[DFT-PBE] monoclinic ordered Mg₀.₅Zn₀.₅Se in Cm, #8, -1.2% uniaxial strain along [001]: m_e* = 0.15 mₑ
[optB86b-vdW] Ga4Se3S in P3m1, -1% biaxial strain in the (0001) plane: m_e* = 0.13 mₑ
[rSCAN] trigonal Sr₂PH in P3m1, #156: m_e* = 1.39 mₑ
[DFT-PBE] ZrSi3O8 in Fmm2, -3% uniaxial strain along [001], other dimensions held: m_e* = 0.69 mₑ
[DFT (LDA)] Mo4SSe7 in P3m1, +0.5% biaxial strain in the (0001) plane (remark: doubtful): m_e* = 0.61 mₑ
[DFT-r2SCAN] monoclinic CuAlSSe in Cc, #9: m_e* = 0.20 mₑ
[DFT-r2SCAN] Al3P2As in Cc (remark: doubtful): m_e* = 0.32 mₑ
[DFT-PBEsol] orthorhombic B₃P₂N in Cmc2₁, #36: m_e* = 0.36 mₑ